Computed values

| compound | space group | case | functional | remark | result |
|---|---|---|---|---|---|
| InSiTe₃ | P3̄1m | W_Te, site fraction 1/18 | r²SCAN+rVV10 | - | avg. dopant–NN distance 2.625 Å; volumetric strain based on volume per atom -5.591 % |
| ScTl₂InBr₆ | R3 | S_Br (site 2 of 2), site fraction 1/18 | DFT-HSE06 | doubtful: a label or description may not fit the structure that was computed | avg. dopant–NN distance 2.484 Å |
| Cs₂TiF₄Cl₂ | C2/m | Br_Cl, site fraction 1/8 | DFT-PBEsol | - | avg. dopant–NN distance 2.571 Å |
| Na₂Ba₂UO₂S₄ | P1̄ | P_O, site fraction 1/6 | DFT-PBEsol | - | avg. dopant–NN distance 2.151 Å; volumetric strain based on volume per atom 4.893 % |